Simulation summary

Compound & Symmetry & Case & Functional & Remark & Result \\
\hline
Ca diffusion along the Σ5 (210)[001] symmetric tilt grain boundary in fcc Rh & - & - & GGA-PBEsol & the same calculation in r2SCAN missed its lab check & Q = E_f + Em along [001] (E_f = 0 if no defect must form) 3.02 eV; Q = E_f + Em along [12̄0] (E_f = 0 if no defect must form) 3.29 eV \\
anatase TiO2 with 1 Ga for Ti and 1 Sb for Ti in 16 formula units & - & lowest arrangement found, stress-free, space group Pm, the ideal anatase cell's axes a ≤ b, single domain at 0 K and fixed strain & LDA & the same calculation in r2SCAN+rVV10 missed its lab check & average static dielectric constant 38.4; static κ along the a axis 45.8; static permittivity in the b direction 45.5; static dielectric constant along c 23.8 \\
tetragonal CuAl₂ & I4/mcm & Ru_Cu-N_i pair, theta-phase crystal structure, 96 atomic sites per supercell & r²SCAN & not checked against measurements & binding energy Eb in the most energetically favorable arrangement identified (positive values indicate attraction) 0.090 eV \\
AlN & - & Y–Zn complex (Y_Al–Zn_Al), charge -1, atom: N with 2 Al at 1.82 Å, 1 Zn at 2.01 Å and 1 Y at 2.15 Å, 2.0 Å from the defect & r²SCAN & - & ground-state q_Bader(N) -2.13 e; N Bader charge variation ΔQ with respect to the perfect lattice 0.28 e \\
a-InGaZnO (In:Ga:Zn = 2:3:1) & - & O atom (neighbours Ga at 1.87 Å (which has 4 O), Zn at 1.89 Å (4 O), In at 2.15 Å (6 O), In at 2.20 Å (6 O); 3.97 Å from the defect) at an O vacancy (charge 0; the missing O was bonded to 1 In and 2 Ga; nearest metals In at 1.3 Å, Ga at 1.8 Å, Ga at 2.4 Å, In at 3.3 Å and Zn at 3.5 Å) & r2SCAN with a full core hole & such values missed their lab check; a learned potential made the glass & chemical shift of the O K absorption edge onset vs. the same atom with the defect absent 0.50 eV; O K-edge absorption centroid shift relative to the same atom without the defect 0.01 eV \\
gaseous SiHBr & - & name: bromosilylene & binary-encounter-Bethe (BEB) theory on G0W0 levels//ωB97X-D3(BJ) & this method missed its lab check & total electron ionization (EI) cross-section maximum 8.67 Å² \\
Cl adsorbed on clean In₀.₅Ga₀.₅As(110), coverage 12.3 nm⁻² & - & removal of one surface atom as AsCl3(g), 1.46 nm² surface cell & HSE06//r2SCAN+rVV10 & not checked against measurements; a rebuilt layer, which a real surface needn't reach; an upper bound; the alloy is an ordered stand-in & removal energy at the easiest site found, with any ligands taken from the surface 2.18 eV \\
adsorbate-free Mo(110) & - & surface Mo atom (bonded to 10 Mo, and to W and 2 Cl of the adsorbate; 0.1 Å above the adsorbate-free surface's top heavy atom) beside intact adsorbed WOCl4, surface coverage 0.89 nm⁻² & RPBE ΔSCF on r2SCAN+rVV10 geometries & its lab check passed, but had no case like this; partly dissociated, with a bond stretched by over 18%; at best metastable, as a reacted form is lower & binding energy of the Mo 3d5/2 photoemission line (zero at the Fermi level, calibrated using one measured line) 227.91 eV; Mo 3d5/2 BE shift from the substrate signal 0.01 eV \\
(dimethylamino)silane (DMAS) adsorbed on the bare InAs(110) surface & - & non-dissociative adsorption, θ = 0.64 nm⁻² & r2SCAN+rVV10 & - & net charge of the adsorbed species by Bader partitioning 0.01 e; adsorbate-induced shift of the vacuum level -0.56 eV \\
baddeleyite-type HfO₂ & - & C–S complex (C_O–S_O), charge -1, spin 1/2, on the O site with 4 Hf at a mean 2.20 Å and the O site with 3 Hf at a mean 2.08 Å, about C1 symmetry, nucleus: C with 4 Hf at 2.17 to 2.26 Å and 1 S at 2.39 Å, part of the defect and with the most spin & PBEsol on HSE06 geometries & this charge is never the stable one & ¹³C isotropic hyperfine parameter a_iso 47.2 MHz; dipolar part of the ¹³C hyperfine interaction, (A∥ − A_iso)/2 39.8 MHz; atomic spin population (Voronoi partitioning) 0.448 electrons \\
non-crystalline Ga-Zn oxide of metal composition Ga:Zn = 1:2 & - & O atom (neighbours Ga at 1.87 Å (which has 4 O), Zn at 2.00 Å (4 O), Zn at 2.05 Å (4 O), Zn at 2.13 Å (4 O)), melt-quench model no. 7, without defects, 1 eV smearing, energy calibration from the experimental ZnO peak position & r2SCAN with half a core hole & not checked against measurements; a learned potential made the glass & σ_peak (O K-edge absorption, 1st of 3 peaks) 1.24 Mb; O K-edge absorption cross section at the 2nd of 3 peaks 1.20 Mb; peak absorption cross section σ_peak at the oxygen K edge (3rd peak out of 3) 0.56 Mb \\
GaAl3P4 & P-43m & Fe on Ga's site, an ordered alloy & HSE & this method missed its lab check on levels & zero-phonon line for electron capture in charge state 0 1.29 eV; lattice relaxation energy for electron capture by the 0 charge state 0.13 eV; emission peak energy for radiative electron capture in charge state 0 1.15 eV; PL FWHM (300 K, electron capture, initial charge 0) 0.20 eV \\